WMoN2 (P63/mmc) by r²SCAN -> lattice parameter a 2.853 Å, lattice parameter c 11.49 Å
Zr2TiSnO8 (I-4m2) by r²SCAN (remark: doubtful: it includes the strain energy of another functional's geometry) -> enthalpy of formation -3.02 eV per atom